DFT results

At the r²SCAN with HSE06 band edges level, an Al interstitial defect (Al_i) in monoclinic zirconia in P21/c (remark: further charges may be stable) shows an E(3+/2+) - E_VBM of 4.19 eV and an E_CBM - E(3+/2+) of 1.02 eV.